First-principles data

With RPBE//rev-vdW-DF2, we obtain for MeC(NMe)2* + N2H4* → MeC(NMe)(NHMe)* + NH2NH* on Ru(10-11) (HMe-amd: N,N'-dimethylacetamidine, Me-amd: N,N'-dimethylacetamidinate) (remark: not checked against measurements) a ΔrE for separately adsorbed species of -0.35 eV. Calculations on the etch step Cl2(g) → 2 Cl (each on 3 Mo) (Cl2 breaking its Cl-Cl bond) on clean Mo(110) (1.12 nm² surface cell) with r²SCAN+rVV10 (remark: not checked against measurements) yield a reaction energy with the separated reactants as the zero of energy of -6.58 eV. Calculations on the reaction [C8H17O3P]H* + Ru(EtCp)2 → [C8H17O3P]Ru(EtCp)* + EtCpH (Ru(EtCp)2 = bis(ethylcyclopentadienyl)ruthenium) at a full inhibitor layer of octylphosphonic acid (bound by OctPO3H2 + OH* → PC8H18O3* + H2O; 0.7 per nm²) on SiOCH model surface of methylated a-SiO2 (2.8 Si-CH3/nm², 1.4 OH/nm²) (1.45 nm² supercell) with HSE06-D3(BJ)//r²SCAN+rVV10 (remark: not checked against measurements; one patch of a glass that a learned potential made; the slab may have a lower form) yield an adsorbed-product state energy with respect to the isolated reactants of 0.36 eV.